We ran GGA-PBEsol on GaBAs2 (R3m) (+2% biaxial strain in the (10-10) plane, other dimensions held) and found that its mean nearest-neighbour distance is 2.198 Å, its d_min(B–first shell) is 2.092 Å and its longest B bond length in the first coordination shell is 2.263 Å.
When PbCdTe2 (P4/mmm, tetragonal) is calculated with LAK, the formation energy is -0.4 eV per atom.
When Cu2InScO4 (P2/m, monoclinic) is calculated with GGA-PBEsol, the bulk modulus B is 139 GPa.
When Na2CO3 (C2/m, monoclinic) is calculated with GGA-PBE, the electron band mass is 0.61 m0.